DFT results

Q: What does scalar-relativistic r2SCAN give for a free pair of neutral oxygen and silicon atoms (lowest electronic state found, head-on collision, by centre-of-mass energy) (remark: not checked against measurements)?
A: The distance of closest approach at 1000 eV is 0.3178 Å and the distance of closest approach at 3000 eV is 0.1874 Å.

Q: What does scalar-relativistic CCSD(T) give for a free pair of neutral gallium and lead atoms (lowest electronic state found, head-on collision, by centre-of-mass energy) (remark: not checked against measurements)?
A: The distance of closest approach at 300 eV is 0.929 Å.